{"formula": "Pt(111)/YAlO3(100) stack", "xc": "r²SCAN+rVV10 with HSE06 band edges", "n-SBH [eV]": 3.99}
{"formula": "Cr3C(001) contact on BaO2(110)", "xc": "r²SCAN+rVV10 with HSE06 band edges", "remark": "this method failed a lab check: a barrier's change between two metals on one substrate", "n-SBH [eV]": -0.19, "p-SBH [eV]": 4.05}